Calculated properties

compound  space group  theory  remark  result
Cd8 S7 Se1  P3m1  r2SCAN  -  lowest optical phonon at the zone centre (negative if imaginary) 19.28 cm⁻¹; mean lattice thermal conductivity at 300 K 6.920 W/(m K); lattice thermal conductivity across the c axis at 300 K 7.697 W/(m K); lattice thermal conductivity along the c axis at 300 K 5.366 W/(m K); mean lattice thermal conductivity at 300 K with a single isotope of each element 7.162 W/(m K)
Ca1 I1 O6 Tl1  P312  LDA  doubtful: it includes the strain energy of another functional's geometry  formation energy -1.5 eV/atom